First-principles data

At the GW (G0W0@r2SCAN) level, a neutral vacancy on the Se sublattice (V_{Se}) (site 3 of 3) in Ga4Se3S (P-6m2, no. 187) (48-atom cell) shows a theoretical widest gap in the density of states around EF of 1.329 eV and a theoretical energy separation between the highest filled and lowest empty states of 1.329 eV.
According to DFT (PBEsol), HfTi3Zr8N4 (C2/m, no. 12) has a theoretical band gap Eg of 0.00 eV.
According to vdW-DF3-opt1, the (110) face of La3NPSb (P21/m, no. 11) (11.5 Å film) has an E_vac − E_VBM of 3.68 eV.
At the PBEsol+D3 level, the (11-20) face of caesium hexafluorobromate (R-3m, no. 166) (5.8 Å film) shows an electron affinity χ of 4.03 eV.